{"compound": "Y2Cu4As5", "space_group": "I4/mmm", "method": "PBEsol", "lowest optical phonon frequency at Γ (imaginary shown as negative) [cm-1]": 60.13}
{"compound": "SrCaOsH6", "space_group": "F-43m", "method": "PBEsol", "lowest optical phonon frequency at Γ (imaginary shown as negative) [cm-1]": 143.9, "average electronic part of the relative permittivity": 4.590, "isotropically averaged refractive index n(λ → ∞)": 2.143, "optical anisotropy Δn (ne − no)": 0.000}
{"compound": "CaCd2AsSb", "space_group": "P3m1", "method": "r2SCAN", "lowest optical phonon frequency at Γ (imaginary shown as negative) [cm-1]": 55.46}
{"compound": "CsHgInCl6", "space_group": "P312", "method": "PBEsol", "lowest optical phonon frequency at Γ (imaginary shown as negative) [cm-1]": 35.39, "average electronic part of the relative permittivity": 2.955, "isotropically averaged refractive index n(λ → ∞)": 1.719}
{"compound": "Ga2Al4As5P", "space_group": "P3m1", "method": "PET-OMat-S (machine-learned potential)", "lowest optical phonon frequency at Γ (imaginary shown as negative) [cm-1]": 40.59}
{"compound": "HfZr", "space_group": "P-6m2", "method": "PBEsol", "lowest optical phonon frequency at Γ (imaginary shown as negative) [cm-1]": 79.98}
{"compound": "C4F12O5Sb2", "space_group": "C2/c", "system": "P = 4 GPa", "method": "r2SCAN+D3(BJ)", "lowest optical phonon frequency at Γ (imaginary shown as negative) [cm-1]": 41.46}
{"compound": "Ba2PbS3", "space_group": "P-3m1", "method": "PBEsol", "lowest optical phonon frequency at Γ (imaginary shown as negative) [cm-1]": 37.92}
{"compound": "TiRu2Ni", "space_group": "P4/mmm", "method": "LDA", "lowest optical phonon frequency at Γ (imaginary shown as negative) [cm-1]": 146.1}
{"compound": "Hf5As4", "space_group": "I4/m", "method": "PET-OMAD-S (machine-learned potential)", "lowest optical phonon frequency at Γ (imaginary shown as negative) [cm-1]": 66.94}
{"compound": "GeHBr3", "space_group": "P63", "method": "MACE-MPA-0+D3(BJ) (machine-learned potential)", "lowest optical phonon frequency at Γ (imaginary shown as negative) [cm-1]": 28.91}
{"compound": "NiPd5In4", "space_group": "C2/m", "method": "PBEsol", "lowest optical phonon frequency at Γ (imaginary shown as negative) [cm-1]": 24.20}
{"compound": "LaGa2", "space_group": "P6/mmm", "system": "(11-20) biaxial strain, ε = -3.6%", "method": "PBEsol", "lowest optical phonon frequency at Γ (imaginary shown as negative) [cm-1]": 58.46}
{"compound": "Cd2Zn4SSe5", "space_group": "Cm", "method": "Stillinger-Weber (force field)", "lowest optical phonon frequency at Γ (imaginary shown as negative) [cm-1]": 69.04}
{"compound": "ZrRhPdAg", "space_group": "Pmmm", "method": "PET-OMat-S (machine-learned potential)", "lowest optical phonon frequency at Γ (imaginary shown as negative) [cm-1]": 120.4}
{"compound": "TaNbCo4Mo2", "space_group": "P-4m2", "method": "PET-OMat-S (machine-learned potential)", "lowest optical phonon frequency at Γ (imaginary shown as negative) [cm-1]": 46.86}